DFT results

Within DFT-r2SCAN, HfZr2Nb2N5 (R3m) (at 16 GPa) is found to have a density of states within about 0.2 eV of the Fermi level of 0.321 states/eV per atom.